| Crystal | Symmetry | Case | Method | Remark | Result |
|---|---|---|---|---|---|
| wurtzite aluminum nitride | No. 186 | Hf_Al–Hf_Al, charge -1, spin 1/2, about Cs symmetry, nucleus: Al with 4 N at 1.80 to 1.90 Å, 3.2 Å from the atom with the most spin, mean of 2 alike | PBEsol on HSE06 geometries | the isotropic part lacks core polarization | isotropic ²⁷Al hyperfine coupling a 11.8 MHz; axial ²⁷Al hyperfine coupling b (A∥ = a + 2b) 1.04 MHz |
| tetragonal germanium dioxide | - | migration of the Cl_O–V_O pair, path: the lowest for long-range travel, charge +3 | r²SCAN | the pair may not be bound; not checked against measurements | migration barrier 1.84 eV |